cubic LiNaTe (space group F-43m, no. 216)
functional: SevenNet-0 (machine-learned potential)
B0: 19 GPa

hexagonal AlHfPt (space group P63/mmc, no. 194)
functional: SevenNet-0 (machine-learned potential)
B0: 158 GPa

Cu2TlAlTe4 (space group I-42m)
functional: PET-OMAD-S+D3(BJ) (machine-learned potential)
B0: 55 GPa

orthorhombic In3PSb2 (space group Imm2, no. 44)
functional: DFT-PBEsol
B0: 49 GPa

tetragonal ordered LaAs0.5Sb0.5 (space group P4/mmm, no. 123)
functional: PET-OMat-S (machine-learned potential)
B0: 55 GPa

tetragonal HgN2Sn (space group I-42d, no. 122)
functional: DFT-PBEsol
B0: 126 GPa

rhombohedral Cl6KPb2Tl (space group R3, no. 146)
functional: DFT-PBEsol
B0: 22 GPa

rhombohedral AuPSr2 (space group R3m, no. 160)
functional: PET-OMAD-S (machine-learned potential)
B0: 36 GPa

tetragonal GaLa2Te (space group P4/mmm, no. 123)
functional: PET-OMat-S (machine-learned potential)
B0: 47 GPa

MnFe3 (space group Pm-3m)
functional: MEAM (force field)
B0: 164 GPa

tetragonal Cs2NaNbSe4 (space group I-42m, no. 121)
functional: SevenNet-0 (machine-learned potential)
B0: 14 GPa

tetragonal ordered Ba0.5Sr0.5SnN2 (space group I-4, no. 82)
functional: PET-OMAD-S (machine-learned potential)
B0: 85 GPa

CdBe3Te4 (space group Pmm2)
functional: hybrid DFT (HSE06)
B0: 54 GPa

tetragonal ordered NaGa0.5Al0.5O2 (space group I-4, no. 82)
functional: DFT (LDA)
B0: 82 GPa

RuRh2Zn (space group P4/mmm)
functional: DFT-PBEsol
B0: 245 GPa

monoclinic ordered Sn0.1Ge0.1Si0.8 (space group Cm, no. 8)
functional: DFT-PBEsol
B0: 84 GPa

TaMoN2 (space group Cmc21)
functional: DFT-PBEsol
B0: 367 GPa

trigonal AgCuPd (space group P3m1, no. 156)
functional: EAM (force field)
B0: 141 GPa

triclinic ordered ReAs1.5P2.5 (space group P1, no. 1)
functional: DFT-PBEsol
B0: 147 GPa

rhombohedral Cl6GeHg (space group R-3, no. 148)
functional: optB88-vdW
B0: 34 GPa

MoNbS2Se2 (space group P-6m2)
functional: r2SCAN+D3(BJ)
B0: 54 GPa

MgSn3Se4 (space group Cmmm)
functional: PET-OMat-S (machine-learned potential)
B0: 49 GPa

monoclinic Ba2H7Mn (space group Cm, no. 8)
functional: DFT (r2SCAN)
B0: 41 GPa

trigonal Pt2S3Se3V (space group P3m1, no. 156)
functional: rVV10
B0: 50 GPa